With r2SCAN+rVV10 with HSE06 band edges, we obtain for the bcc niobium (111)/cubic hafnium oxide (111) interface (remark: this method failed a lab check: a barrier's change between two metals on one substrate) a Schottky barrier to the conduction band of 1.32 eV and a Schottky barrier to the valence band of 4.11 eV.
Calculations on a HgZnTe (Hg fraction 0.5)/cadmium telluride heterostructure on CdTe(001) with HSE06 + spin-orbit coupling yield a conduction band offset of CdTe with respect to Hg0.5Zn0.5Te of 0.415 eV, a valence band offset of Hg0.5Zn0.5Te with respect to CdTe of 0.348 eV, a computed bandgap of Hg0.5Zn0.5Te of 0.503 eV and a computed bandgap of CdTe of 1.266 eV.
Calculations on cobalt (0001) deposited on potassium chloride (110) with r2SCAN+rVV10 (remark: this method failed a lab check: a work of adhesion's change between two substrates) yield an ideal work of separation (W_sep) of 0.51 J m⁻², an interfacial work of adhesion (bounded above by 2γ of the metal) of 0.51 J m⁻² and a wetting angle of 143 deg.
With r2SCAN+rVV10, we obtain for hexagonal perovskite Ba5Nb4O15 (0001) with a monoclinic bismuth dioxide (100) overlayer a separation work of 1.11 J m⁻², a closest atomic contact across the interface of 2.13 Å and an interfacial dipole shift of 0.14 eV.
With HSE06 + spin-orbit coupling, we obtain for a gallium antimonide/HgCdSe (Hg fraction 0.0625) heterostructure on GaSb(110) (remark: this method failed a lab check: barrier for electrons) a conduction band offset of Hg0.0625Cd0.9375Se with respect to GaSb of -0.713 eV.
Calculations on antifluorite magnesium silicide (111) with a D022 NbGa3 (001) overlayer with r2SCAN+rVV10 yield a closest atomic contact across the interface of 2.53 Å and an interfacial dipole shift of 1.51 eV.
Calculations on CaFe2O4-type strontium indate (001) with a tetragonal calcium molybdate (101) overlayer with r2SCAN+rVV10 yield a separation work of 0.97 J m⁻², a closest atomic contact across the interface of 2.13 Å and an interfacial dipole shift of -0.84 eV.
Calculations on rock-salt neodymium antimonide (100) with a cubic titanium nitride (100) overlayer with r2SCAN+rVV10 yield a separation work of 0.92 J m⁻², a closest atomic contact across the interface of 2.93 Å and a ΔΦ (TiN relative to NdSb) of -1.12 eV.